Computed values

Bi_6 cluster on a 1T-SnS2 monolayer, minimum-energy piled-up or vertical arrangement
functional: r2SCAN+rVV10
shortest Bi-Bi bond length in the cluster: 2.93 Å
nearest-neighbour distance to surface S: 2.78 Å
sum of the Bader charges of the cluster atoms: 1.05 e
Hirshfeld net spin population N↑ − N↓ of the cluster: 0.0 μB
E_adh (vs. isolated cluster at its as-adsorbed geometry, positive if bound): 1.93 eV

gaseous SiH3CH2SiH2Me, name: 1,3-disilabutane
functional: binary-encounter-Bethe (BEB) theory on G0W0 levels//ωB97X-D3(BJ)
remark: not checked against measurements
electron impact energy at maximum σ_ion: 64 eV

hydroxylated (101) face of α-cristobalite SiO2 with 4.9 OH nm⁻² present as single silanols, band of the bend of OH bonded to Hf (one mode per cell) at the reacting site after the step Hf-O-H* + SiH(NMe2)3 → Hf-O-SiH(NMe2)2* + HNMe2 (earlier: HfCl4 binds at O-H and loses Cl as HCl, then H2O replaces the grafted group's Cl with OH, releasing HCl (three times)), 1.6 nm² surface cell
functional: rev-vdW-DF2
remark: not checked against measurements; the product may have lower forms; less sure, as it couples to atoms that were held
infrared band strength per cell for out-of-plane polarisation: 3.2 km/mol

4H-SiC [P63mc], Al on C's site, on the quasi-cubic site of C, net spin 1 μB at charge +4 and 2 μB at charge +3
functional: HSE
remark: it has rearranged away from the named sites; the spin is unsure
total mass-weighted distortion ΔQ (+4/+3): 6.90 amu^½ Å
max. atomic displacement, +4/+3: 1.25 Å

reaction Ti(CH3)Cl3(g) + Si2Cl6(g) → Ti(SiCl3)(CH3)Cl2(g) + SiCl4(g)
functional: PW6B95-D3(BJ)//ωB97X-D3(BJ)
remark: not checked against measurements
H(products) − H(reactants) at 298 K: 85.1 kJ mol⁻¹

magnesium oxide, tin interstitial defect, most stable configuration on the diffusion path
functional: HSE
remark: not checked against measurements
relaxation volume ΔV_rel of the +4 charge state, Fermi energy at the valence band edge: 36.6 Å³
trace of the relaxation volume tensor for q = +4, EF at the CBM: 77.9 Å³

hydroxylated bixbyite In2O3(111) surface with a bridging OH density of 3.4 nm⁻², reaction OH* + phenol → OPh* + H2O (surface group's replacement), 1.78 nm² supercell
functional: HSE06-D3(BJ)//r2SCAN+rVV10
remark: not checked against measurements; the product isn't quite the equation's
reaction energy from separated reactants to separated products: -0.68 eV
product-complex energy relative to the separated reactants (products adsorbed, not yet desorbed): -1.88 eV
E_des (product): 1.20 eV

gaseous ZrCl4(OH2), name: aquatetrachlorozirconium
functional: binary-encounter-Bethe (BEB) theory on G0W0 levels//ωB97X-D3(BJ)
remark: not checked against measurements
Maxwellian-averaged ionization rate coefficient at an electron temperature of 2 eV: 3.6e-16 m³/s
Maxwellian-averaged ionization rate coefficient at an electron temperature of 3 eV: 3.6e-15 m³/s
Maxwellian-averaged ionization rate coefficient at an electron temperature of 5 eV: 2.6e-14 m³/s
Maxwellian-averaged ionization rate coefficient at an electron temperature of 10 eV: 1.4e-13 m³/s

cubic Y2O3 [Ia-3], Si on Y's site, on the Y site with 6 O neighbours at a mean 2.28 Å, net spin 0 μB at charge -1 and 1 μB at charge -2, in a metastable form at charge -2
functional: HSE
remark: it has rearranged away from the named sites; the host also self-traps holes; such values missed their lab check
full width at half maximum of the emission band at 0 K for hole capture at charge -2: 0.55 eV

La at the Σ3 (112)[1-10] symmetric tilt grain boundary in bcc Mo, one solute atom per 0.73 nm²
functional: GGA-PBEsol
remark: only its sign in r2SCAN was checked against measurements
Δ(2γ_int) per solute atom in the Rice-Wang model, solute in the as-cleaved position (negative = embrittling): -4.07 eV

amorphous Al2O3 layer on the SnO(001) substrate, Sn atom (bonded to 4 O at 2.06 to 2.14 Å and 1 Al at 2.66 Å; 1.9 Å from the defect's centre; 2.0 Å into the SnO from the interface) at a regular Sn-Al bond with added H (charge +1; 0.3 Å into the SnO from the interface) in a stack
functional: r2SCAN ΔSCF on HSE06+D3(BJ) geometries
remark: atoms' shifts narrowly missed their lab check; one small model of the interface; the passivant doesn't stay bonded at the defect; the named bond stays whole, and another breaks
Sn 3d binding energy minus its average over interior sites of the SnO without the defect: 0.70 eV

clean C54 TiSi2(001) surface, Ta atom (in F4Ta; bonded to 4 F, and to 2 Si of the surface) of reacted TaF5 (split into F4Ta (on Si and Ti) and F (on Ti)), surface coverage 0.64 nm⁻²
functional: PBEsol ΔSCF on r2SCAN+rVV10 geometries
remark: not checked against measurements; the thin slab distorts; the surface is metastable, as it has a lower form; other products may be lower; less sure for a transition metal in a compound
XPS chemical shift of Ta 4f7/2 vs. Ta bonded to 5 F in TaF5(g) (adsorbate-free surface work function added): -7.20 eV